First-principles data

tetragonal BaTiO3(001) film (space group P4mm) between two short-circuited SrO-terminated SrRuO3(001) electrodes, 17 cation planes thick, ending in TiO2, at -0.6% biaxial strain, cubic perovskite SrRuO3 strained to fit the film, abrupt single-domain model, at the interface that the polarization points away from by r2SCAN+rVV10 (remark: not checked against measurements) → areal density of contacts between titanium in the film and oxygen in the electrode 6.4 per nm², length of the shortest contact between titanium in the film and oxygen in the electrode 2.01 Å, average contact length d_avg from titanium in the film to oxygen in the electrode 2.01 Å, areal density of contacts between oxygen in the film and strontium in the electrode 25.7 per nm², length of the shortest contact between oxygen in the film and strontium in the electrode 2.68 Å, average contact length d_avg from oxygen in the film to strontium in the electrode 2.68 Å